DFT results

crystal  symmetry  case  method  remark  result
MoRu2(110) slab  C2/m, #12  10.5 Å thin film  r²SCAN+SOC  -  mean density of states in a window of roughly ±0.2 eV centred on E_F 0.938 states/eV per atom
ErMn2Si2(100) slab  I4/mmm, #139  5.7 Å thin film  PBEsol  -  mean density of states in a window of roughly ±0.2 eV centred on E_F 1.899 states/eV per atom; spin polarization P close to the Fermi level -76.74 %; highest spin magnetic moment among all atomic sites 2.548 μB
Nb3Mo13  Pm-3m  Ti substituting for Mo (site 3 of 4), 1 in 26  vdW-DF2  -  mean density of states in a window of roughly ±0.4 eV centred on E_F 0.583 states/eV per atom
Ir2Co5Ni3  Cm  -  r2SCAN  -  a-axis length 15.43 angstrom; b lattice parameter 2.584 angstrom; c-axis length 5.985 angstrom
Co5Cu  Pmn2_1, #31  -  PBEsol  -  a-axis length 2.471 angstrom; b lattice parameter 11.99 angstrom; c-axis length 4.266 angstrom
Nb2IrPdSi2  Pmc21  (010) surface, 7.3 Å film  r²SCAN+D3(BJ)-ATM  -  mean density of states in a window of roughly ±0.2 eV centred on E_F 0.705 states/eV per atom
Ti2Se3(10-11) slab  R-3c, #167  7.8 Å thin film  r2SCAN  -  computed smallest valence-to-conduction band gap at the same k-point 0.368 eV
Y2SnN  P6_3/mmc, #194  -  PBEsol  -  bulk modulus B 101 GPa
YNi4Zn8  C2/m, #12  neutral Zn on the Ni site, 26-atom supercell  HSE06  -  mean density of states in a window of roughly ±0.4 eV centred on E_F 0.353 states/eV per atom
Zr3Ir2AuAl3(10-10) slab  P-62m, #189  18.9 Å thin film  PET-MAD-S 1.6 (machine-learned potential)  -  γ_surf 2.23 J m⁻²
orthorhombic AISe(100) slab  -  7.3 Å thin film  rMS-RPBEl  doubtful: it includes the strain energy of another functional's geometry  γ_surf 0.16 J m⁻²
CaCu3Si3GeO12  R-3  -  r2SCAN  -  longitudinal acoustic velocity (polycrystalline average) 9.412 km s⁻¹; speed of sound (shear waves, polycrystal) 5.555 km s⁻¹; Debye temperature from elastic constants 894.1 K
SnGe14C  P3m1  neutral Ge vacancy (site 13 of 14), 48-atom cell  GFN1-xTB (tight binding)  -  mean density of states in a window of roughly ±0.4 eV centred on E_F 0.227 states/eV per atom
InBiO4(010) slab  Cmmm, #65  10.6 Å thin film  WC  -  EA 7.18 eV
ZrNbSi2As2  P4mm, #99  W-for-Zr substitution, 1/4 substitution  AM05  -  mean density of states in a window of roughly ±0.4 eV centred on E_F 0.275 states/eV per atom
Nb2CrRuN2  P4mm, #99  neutral N vacancy (next to 1 Cr and 5 Nb), 24-atom supercell, elemental reference states  MACE-MPA-0 (machine-learned potential)  -  E_form 2.10 eV